DFT results

When one CH4 molecule in GeSe2 glass (TS geometry at one supercell's bottleneck, centred 2.25 Å from the nearest atom of the empty host, with a closest H–Se contact of 2.77 Å) is calculated with r²SCAN+rVV10 (remark: a learned potential made the glass), the rigid-host harmonic ω_max of the guest is 3160 1/cm, the 2nd highest harmonic normal-mode frequency of the gas species with the glass network fixed is 3140 1/cm, the 3rd highest harmonic eigenfrequency of the guest with the glass immobilised is 3130 1/cm, the harmonic wavenumber ν̃ of the 4th highest guest mode in a rigid glass matrix is 3000 1/cm, the harmonic wavenumber ν̃ of the 5th highest guest mode in a rigid glass matrix is 1530 1/cm and the harmonic wavenumber ν̃ of the 6th highest guest mode in a rigid glass matrix is 1520 1/cm.
When one He atom in Y2O3 glass (at one cell's bottleneck, in a ring of 3 Y and 3 O atoms, centred 1.93 Å from the nearest atom of the undisturbed glass, closest contact He to O 2.12 Å, at the transition state) is calculated with r²SCAN+rVV10 (remark: a learned potential made the glass), the rigid-host harmonic ω_max of the guest is 770 1/cm and the 2nd highest harmonic normal-mode frequency of the gas species with the glass network fixed is 610 1/cm.
When one H2O molecule in B-doped silica glass with B/Si = 4/15 (simulated as Si30B8O72) (guest stationary in the most stable position of one cell, its centre 2.54 Å from the nearest atom of the empty glass, nearest guest–host pair H–O at 2.02 Å) is calculated with r²SCAN+rVV10 (remark: the glass is a bond-switching model), the rigid-host harmonic ω_max of the guest is 3820 1/cm, the 2nd highest harmonic normal-mode frequency of the gas species with the glass network fixed is 3690 1/cm, the 3rd highest harmonic eigenfrequency of the guest with the glass immobilised is 1590 1/cm, the harmonic wavenumber ν̃ of the 4th highest guest mode in a rigid glass matrix is 530 1/cm, the harmonic wavenumber ν̃ of the 5th highest guest mode in a rigid glass matrix is 400 1/cm and the harmonic wavenumber ν̃ of the 6th highest guest mode in a rigid glass matrix is 280 1/cm.